Formula & Symmetry & System & Method & Remark & Result \\
\hline
WF6 adsorbed on bare Si0.5Ge0.5(100), with buckled dimers (p(2×2)) & - & coverage 0.82 per nm², intact & r²SCAN+rVV10 & the gap nearly closes, so it's sensitive to the cell and method; one random arrangement of the alloy; at best metastable, as a reacted form is lower in r2SCAN+rVV10 & Bader charge on the adsorbate (net, positive for electron loss) -0.93 e; vacuum level shift ΔE$_{vac}$ due to adsorption 0.13 eV; unsigned net spin moment of the adsorbate by Hirshfeld population analysis 1.00 μ_B \\
NH$_2$-terminated α-cristobalite SiO$_2$(101) (4.9 NH$_2$/nm²) & - & band of the antisymmetric Si-C stretch of CH3 bonded to Si (mixed with the rock of CH3 bonded to Si; motion of the slab's own bonds; the lower in wavenumber of 2 such; one mode per cell) at the reacting site after the step N-H* + SiMe3(NMe2) → N-SiMe3* + HNMe2, slab model with a cell area of 1.6 nm² & PBEsol & not checked against measurements; one of several forms of this termination; the product may have lower forms; less sure, as it couples to atoms that were held & absolute IR intensity A per cell (E-field perpendicular to the surface) 1.6 km/mol \\
solid Al(thf)Br3 & - & molecular crystal, space group P21, an ordered model of a disordered crystal & rev-vdW-DF2 & this method missed its lab check on differences between like compounds; melting and decomposition are ignored; this method overstates metal-organics' vapor pressures, on average over tenfold; this functional's sublimation energies depend on the pseudopotentials & log10 of the vapor pressure in Pa at 25 °C -2.8; log10 of the vapor pressure in Pa at 75 °C -0.2; log10 of the vapor pressure in Pa at 125 °C 1.7; log10 of the vapor pressure in Pa at 175 °C 3.2; T$_{subl}$ at p$_{sat}$ = 1 Torr 410 K \\
the reaction MoF5* + B* → MoF4* + BF* on Mo(110) precovered with 23.2 B per nm² & - & 1.12 nm² cell & rev-vdW-DF2 & this method missed its lab check on clean surfaces' barriers; the barrier may be too high, as the path starts above the reactants' lowest state; only an estimate, as no saddle converged & E$_{TS}$(covered) − E$_{TS}$(clean), both relative to the gas phase 1.18 eV \\
gas-phase reaction SnH3(OtBu) → SnH3(OH) + Me2C=CH2 & - & - & r²SCAN-D4//PBE0-D3(BJ) & not checked against measurements & single-step barrier height in enthalpy at 298 K 219.1 kJ mol⁻¹ \\
V_O + F near the interface of a-HfO$_2$ on a-InGaZn$_4$O$_7$ & - & d$_{int}$ = 6.7 Å (in a-InGaZn$_4$O$_7$, from interface #1) & HSE06 & one site in one model; shallow levels aren't counted & stable charge q between the valence and conduction band edges of a-InGaZn$_4$O$_7$ 1 e \\
amorphous mixed oxide of indium, gallium and zinc in the atomic proportions 2:1:3 & - & O atom (bonded to 2 In and 1 Zn; to 2 In and 2 Zn without the defect; 3.52 Å from the defect) at interstitial H (charge +1; as a hydroxyl; nearest metals Zn at 2.3 Å, In at 2.3 Å, Zn at 2.4 Å, Ga at 2.7 Å and Zn at 3.0 Å) & r²SCAN & such values missed their lab check; a learned potential made the glass & nuclear quadrupole coupling constant C_Q of ¹⁷O -3.08 MHz; EFG tensor asymmetry 0.77 \\
O vacancy occupied by two H in amorphous In-Ga-Zn oxide with In:Ga:Zn = 3:1:2 & - & - & DD-PBE0 & a learned potential made the glass; not checked against measurements; in r2SCAN it would probably ionise first at some sites & std. dev. of the lowest single-hop energy barrier over sites, H migration among metal sites, charge state 0 0.26 eV \\
amorphous mixed oxide of indium, gallium and zinc in the atomic proportions 1:3:2 & - & O atom (neighbours Ga at 1.84 Å (which has 5 O), Zn at 1.93 Å (4 O), Zn at 1.96 Å (4 O); 2.49 Å from the defect) at interstitial H (charge 0; as H on metal; nearest metals Zn at 1.8 Å, Ga at 1.9 Å, Ga at 2.8 Å, Ga at 2.8 Å and Zn at 3.1 Å) & r²SCAN & a learned potential made the glass; this form is never the stable one in HSE06 & isotropic ¹⁷O hyperfine constant a$_{iso}$ -10.5 MHz; smallest-magnitude principal component of the oxygen-17 hyperfine interaction 10.7 MHz; ¹⁷O hyperfine principal value (intermediate in magnitude) 11.5 MHz; oxygen-17 principal hyperfine parameter A of largest magnitude -53.9 MHz \\
the gas-phase dissociative electron attachment e⁻ + Si(SiH3)F3 → SiF3⁻ + SiH3 & - & - & PBE0-D3(BJ)//ωB97X-D3(BJ) & not checked against measurements & thermodynamic threshold (T = 0 K) 1.14 eV \\
amorphous mixed oxide of indium, gallium and zinc in the atomic proportions 1:4:1 & - & O atom (of a hydroxyl; neighbours In at 2.16 Å (which has 6 O), In at 2.45 Å (6 O); H at 0.970 Å; 0.97 Å from the defect) at interstitial H (charge +1; as a hydroxyl; nearest metals In at 2.5 Å, In at 2.7 Å, Ga at 3.0 Å, In at 3.2 Å and In at 3.3 Å) & r²SCAN & not checked against measurements; a learned potential made the glass; without the cell's charged background, about 0.2 eV higher per unit of positive charge; with the core hole its sign may differ & initial-state oxygen 1s core-electron binding energy minus its mean value in the film without defects 0.13 eV; initial-state O 1s core-level shift (CLS) from the same atom's binding energy in the pristine structure 1.07 eV \\
Lu-doped wurtzite Al$_{0.67}$Sc$_{0.33}$N with Lu on 4.17% of cation sites & - & zero pressure, one Al$_{30}$Sc$_{16}$Lu$_2$N$_{48}$ SQS & LDA & the same calculation in r2SCAN+rVV10 missed its lab check & basal-plane high-frequency permittivity ε$_∞$,11, 3 ∥ c 5.49; electronic contribution-only relative permittivity ε$_∞$,33, 3 ∥ c 5.79 \\
Σ5 (310)[001] symmetric tilt coincidence-site-lattice boundary in CsCl-type RuAl with Sn occupying the Al site & - & one solute per 0.84 nm² of boundary area & r²SCAN & not checked against measurements & lowest segregation energy, referenced to a substitutional site in bulk RuAl (negative values favour segregation) -0.05 eV \\
Co$_2$YB$_2$ & I4/mmm, #139 & - & RPBE & not checked against measurements & S$_F$, summed over both spins 21.2 Å⁻²; average Fermi velocity 5.20 ×10⁵ m/s; N(E$_F$) 0.318 states/(eV atom) \\
bare Cu(111) & - & reaction [C5H7O2]* + Zr(NMe2)4 → NMe2* + [C5H7O2]Zr(NMe2)3* (Zr(NMe2)4 = tetrakis(dimethylamido)zirconium) at a full inhibitor layer of acetylacetone (enol) (bound by Hacac → C5H7O2* + ½ H2; 2.7 per nm²), 1.48 nm² cell, gas at 10 Pa & transition-state theory on rev-vdW-DF2//r²SCAN+rVV10 & not checked against measurements; from a constrained structure, not a true saddle; with estimated vibrations & Arrhenius parameter E$_a$ for the rate constant from the adsorbed state at 250 °C 0.46 eV; log10 of the rate constant from the adsorbed state in s⁻¹ at 250 °C 4.8; log10(forward TOF / s⁻¹) at 250 °C, without the back reaction -5.3 \\
substrate-free HfO$_2$ film 6 cation layers thick, cut parallel to the (100) plane of the antipolar Pbca crystal & - & indices w.r.t. 10.0×5.2×5.0 Å cell, 1×2 in-plane repeat, clean & one-shot HSE06 on r²SCAN+rVV10 orbitals and geometries & not checked against measurements; the k-mesh can miss a band edge & average ionization potential of the two surfaces 8.19 eV; average electron affinity (EA) of the top and bottom surfaces 2.69 eV; computed energy band gap (counting any surface states) 5.50 eV \\
the reaction HCOOH* → COOH* + H* on Ru(0001) precovered with 9.8 CO per nm² & - & 1.02 nm² cell & rev-vdW-DF2 & this method missed its lab check on clean surfaces' barriers; any barrier to entering the layer is left out & E$_a$,app (from the gas-phase reactant) -0.16 eV \\
4H-SiC & - & chlorine–hydrogen defect pair (Cl$_{\mathrm{C}}$–H$_{\mathrm{i}}$), 4H polytype, charge +1, C1 symmetry, local vibrational mode: the 3rd highest of 3, a bend or wag of H across its bond to Si & r²SCAN & - & vibrational frequency in the harmonic approximation 1305 cm^-1 \\
NiCl$_2$(10-14) slab & - & reaction NiH* + Cl* → Ni vacancy + NiHCl(g) at a top Ni atom (originally bonded to 5 Cl), in-plane supercell area: 1.44 nm2 & r²SCAN+rVV10 & not checked against measurements; a state may be metastable & energy change on desorption of the etch product 3.08 eV \\
Ga$_3$Pd$_2$La & P6/mmm, #191 & r2SCAN-optimized geometry & HSE06 & - & ρ₀λ product along a (constant mean free path approximation) 11.1 ×10⁻¹⁶ Ω m²; product of bulk resistivity and electron mean free path for current along c, with constant mean free path 16.8 ×10⁻¹⁶ Ω m²; resistivity scaling figure of merit ρλ (constant-λ approximation, from orientation-averaged σ) 12.5 ×10⁻¹⁶ Ω m² \\
gas-phase electron-impact dissociative ionization e + POBr$_2$ → POBr⁺ + Br + 2e & - & - & r²SCAN-D4//ωB97X-D3(BJ) & not checked against measurements & thermodynamic threshold (T = 0 K) 11.88 eV \\
adlayer of EtCp on Ni/Si-terminated NiSi(010) (axes b < a < c) & - & periodic surface cell of 1.73 square nanometres & rev-vdW-DF2 & - & work function at a coverage of 0.6 per nm² 4.41 eV; average QTAIM (Bader) charge per adsorbate at 0.6 nm⁻² -1.69 e; work function at a coverage of 1.2 per nm² 4.01 eV; average QTAIM (Bader) charge per adsorbate at 1.2 nm⁻² -1.55 e; work function at a coverage of 1.7 per nm² 3.74 eV; average QTAIM (Bader) charge per adsorbate at 1.7 nm⁻² -1.42 e \\
InGaZnO4 & P2/m & Fe on Ga's site, with its cations ordered, net spin 4 μB at charge +1 and 5 μB at charge 0 & HISS & such values missed their lab check & E$_{rel}$ (q = +1, from the q = 0 geometry) 0.99 eV; Huang–Rhys factor on the q = +1 potential energy surface, starting from the q = 0 structure 20; ħω_eff, charge state q = +1, along the +1/0 configuration coordinate 44 meV; E$_{rel}$ (q = 0, from the q = +1 geometry) 1.31 eV; Huang–Rhys factor on the q = 0 potential energy surface, starting from the q = +1 structure 27; ħω_eff, charge state q = 0, along the +1/0 configuration coordinate 45 meV \\
AlPt & P2$_1$3, #198 & vacancy on the aluminum sublattice & RPBE + dilute-defect thermodynamics & not checked against measurements & low-temperature effective formation energy at exact stoichiometry 1.49 eV \\